4H-SiC (space group P63mc), Ga on Si's site next to interstitial O, 4H polytype, charge 0, Cs symmetry, local vibrational mode: the 2nd highest of 2, mostly of atoms other than the defect's O by RPBE at r2SCAN's lattice -> vibrational frequency in the harmonic approximation 1000 cm^-1